formula, case, method, remark, result
"antipolar Pbca phase of ZrO2 with 12.5% of the cations replaced by Y, another 6.25% by Si and 3.12% of the O atoms removed for charge compensation", "stress-free, one quasi-random Zr26Y4Si2O62 cell", HSE06 on r2SCAN+rVV10 geometries, not checked against measurements, calculated band gap (counting any defect levels) 5.28 eV
perovskite phase of SrTiO3, "(001) film clamped to the lattice of BaSnO3, space group Ima2", LDA, not checked against measurements, calculated band gap 2.80 eV
"Al/Nb co-substituted Pca2₁ HfO2 (Al on 3.12% of cation sites, Nb on 3.12% of cation sites)", "stress-free, one quasi-random Hf30AlNbO64 cell, uniform polarization reversal with the polar and spacer layers swapping roles", HSE06 on r2SCAN+rVV10 geometries, -, calculated band gap (at the transition state) 5.02 eV
polar orthorhombic (Pca21) Hf0.25Zr0.75O2 with Ce on 3.12% of the cation sites, "stress-free, one quasi-random Zr24Hf7CeO64 cell, uniform polarization reversal through the tetragonal structure", HSE06 on r2SCAN+rVV10 geometries, -, calculated band gap (at the transition state) 4.19 eV